crystal  space group  system  theory  remark  result  experiment
ZnCo2S4  #141  substitutional P on the S site (P(S)), 1/16 substitution  GGA-PBEsol  doubtful  total magnetization of the cell 0.144 μ_B; maximum local spin moment 0.020 μ_B  -
ZrNb2Ga9  #12  -  WC  -  calculated Eg 0.0 eV  -
Mg2PCl  #187  (11-20) facet, slab thickness = 11.2 Å  MACE-MPA-0 (machine-learned potential)  -  surface formation energy 0.3 J m-2  -
Au2InGa2  #194  -  GGA-PBE  -  electronic DOS in a window of about ±0.4 eV centered on the Fermi energy 0.372 states/eV per atom  -
Hg2Mg2S3Se  P3m1  -  PBE+D3  -  calculated maximum bandgap in the neighbourhood of the Fermi energy 0.845 eV; calculated occupied-unoccupied gap 0.845 eV  -
rutile GeO2  #136  (001) facet, slab thickness = 5.8 Å  DFT-LDA  doubtful: it includes the strain energy of another functional's geometry  surface formation energy 1.9 J m-2  -
SiC  #156  substitutional P on the C site (P(C)) (site 2 of 5), 1/20 substitution  GGA-PBE  -  a-axis lattice constant 3.124 Å; c 12.78 Å; average distance from the impurity site to the 4 nearest atoms 2.167 Å; atomic volume change ΔΩ/Ω0 2.909 %  -
sphalerite-type CdTe  -  -  GGA-PBE  -  calculated minimum direct band gap 0.580 eV  band gap 1.47 eV (300 K)
ordered Sn0.5Ge0.5Se  #26  two-dimensional (2D) nanosheet, 1 layer thick  rev-vdW-DF2  doubtful  ionization potential (IP) 4.9 eV  -
ordered ZnSi0.75Ge0.25N2  #1  neutral Si vacancy (V(Si)) (site 2 of 3), 32-atom simulation cell  mBJ  -  total magnetization of the cell 4 μ_B; maximum local spin moment 0.595 μ_B  -
RuPd2NiGe2  P4/nmm  (100) surface, 7.3 Å film  SevenNet-0 (machine-learned potential)  -  surface formation energy 1.3 J m-2  -
PbSi7  #160  (11-20) facet, slab thickness = 3.9 Å  GGA-PBEsol  -  electronic DOS in a window of about ±0.2 eV centered on the Fermi energy 0.332 states/eV per atom  -